DFT results

At the rMS-RPBEl level, zinc-blende Si0.5Sn0.5 (+0.75% equibiaxial strain in (111)) shows an electron effective mass of 0.14 m_0.

According to r²SCAN+rVV10+SOC, Pb2H7NS (Cc) has an electron effective mass of 0.42 m_0.

According to HSE06, trigonal bismuth selenide (P31c) (+1% equibiaxial strain in (10-10)) has an electron effective mass of 0.25 m_0. Experimentally, unstrained Bi2Se3 (R-3m) has an electron mass of 0.16 m_e (density-of-states, from transport, extrapolated to band edge).

According to GFN1-xTB (tight binding), h-BN (P63/mmc) (-1.2% uniaxial strain along [1-100]) has an electron effective mass of 0.71 m_0.